Simulation summary

## gaseous CuCl(NMe3), name: chloro(trimethylamine)copper
B2GP-PLYP-D3(BJ)//ωB97X-D3(BJ) results
remark: not checked against measurements; the ion is at best metastable; a dipole-bound anion wouldn't show in this basis
EA (adiabatic): -0.58 eV

## the reaction CNH2* → CNH* + H* on Ni-terminated δ-Ni2Si(100) (axes b < a < c)
harmonic transition-state theory on rev-vdW-DF2 results
remark: this method missed its lab check on barriers
log10 of the forward rate constant in s⁻¹ at 200 °C: 4.4
log10 of the forward rate constant in s⁻¹ at 300 °C: 6.1
log10 of the forward rate constant in s⁻¹ at 400 °C: 7.3
300 °C reverse rate constant per site at unit coverages, log10(k/s⁻¹): 2.3

## amorphous InGaZnO4 (cooled at 270 K/ps), O atom (bonded to 1 In, 1 Ga and 2 Zn; 3.72 Å from the defect) at interstitial H (charge -1; as a hydroxyl; nearest metals Ga at 2.5 Å, Ga at 2.6 Å, Zn at 2.6 Å, In at 2.7 Å and Ga at 2.8 Å)
DFT (r2SCAN) results
remark: such values missed their lab check; a learned potential made the glass; it may ionize in a larger cell; metals trap two of the electrons, and in HSE06 such forms are almost never as stable as charge +1; includes a lasting rearrangement of the glass
¹⁷O quadrupolar coupling constant C_Q: -3.92 MHz
electric field gradient asymmetry parameter: 0.34

## gaseous GeH3(NEtMe), name: (ethylmethylamino)germane
ωB97X-D3(BJ) results
min. Ge-H distance (centre to ligand): 1.537 Å
maximum centre-to-ligand Ge–H distance: 1.550 Å
internuclear separation R(Ge–N): 1.838 Å
smallest H–Ge–H bond angle: 109 deg
∠(H–Ge–H)_max: 112 deg
smallest H–Ge–N bond angle: 108 deg

## beta-gallium oxide (C2/m), Cu at an interstitial site
DD-RSH-CAM results
remark: a lower state may be missing; a further charge may be stable; this method missed its lab check
lowest stable defect charge state: 0.00 e

## monoclinic (P21/c) Hf0.5Zr0.5O2 with Y on 6.25% of the cation sites, Ge on 3.12% of the cation sites and compensating vacancies on 1.56% of the O sites, stress-free, one quasi-random Zr15Hf14Y2GeO63 cell
DFT (r2SCAN) results
remark: not checked against measurements
⟨ε_∞⟩: 4.59

## the gas-phase dissociation HfCl4(NMe3)⁻ → HfCl3(NMe3)⁻ + Cl
ωB97M-V//ωB97X-D3(BJ) results
remark: not checked against measurements
E_diss at 0 K: 5.22 eV

## cubic Rh (rhodium) (Fm3̄m), diffusion of interstitial I, via kick-out of Rh by I, at the highest saddle point of the 3D diffusion path, I coordinated by 12 Rh, host Rh displaced from its lattice sites
DFT (r2SCAN) results
shortest I-Rh interatomic distance: 2.60 Å
I offset from the closest perfect-lattice Rh position (a vacancy): 0.09 Å